crystal  case  functional  Sr 5s weight in the hole orbital created by vertical ionization [%]  proportion of the orbital vacated on vertical ionisation lying outside the occupied shells of the free atoms [%]  r.m.s. radius of the orbital that loses an electron on vertical ionisation [Å]
gaseous SrBr  name: strontium monobromide  ωB97M-V//ωB97X-D3(BJ)  85  10  2.4